Calculated properties

Task: estimate the GGA-PBEsol result for In2Sc2Ga3N7 (space group I4/mmm).
Answer: direction-averaged hole mass mh (harmonic mean) 0.460 mₑ